We ran HSE06@PBE on 8H-zinc monosulfide [P6₃mc] and found that its calculated E_gap is 3.34 eV. When ZnS (P63mc) is measured, the band gap is 3.83 eV (8H).